Computed values

solid Ti(C5H4tBu)(C5H7N2)Cl2 (C5H7N2 has SMILES Cc1cc(C)[n-]n1), molecular solid crystallizing in P-1, primitive cell containing 2 formula units by rev-vdW-DF2 => closest approach of titanium and carbon atoms in different molecules 4.08 Å